single H substituting for one O in amorphous In–Ge oxide of composition In:Ge = 5:1; HSE06 (relaxed in HSE06) (remark: a learned potential made the glass; not checked against measurements; in r2SCAN it would probably ionise first at some sites); σ(E_a,min) over sites for a single metal-to-metal H hop, q = +1 0.62 eV; σ of the lowest single-hop energy barrier over sites, metal-bound H → hydroxyl, charge +1 0.34 eV
intermediate species in In–N bond rupture via HCl attack on InF₂(H₂O)-NHIn(OH)₂(H₂O) (a molecular model of InN) in aqueous medium, 3 further explicit waters, etchant at 1 mol/L, its parts already together, a path on which the metal first binds the new group; at this point: with the bond whole and a new group other than water on the metal; ωB97M-V/SMD//B3LYP-D4; WBI(In–N_leaving) 0.43; intrinsic atomic orbital (IAO) charge on the In center 1.47 e; IAO partial charge of the leaving nitrogen atom -1.01 e; bond order (Wiberg) of the new In–Cl linkage 0.64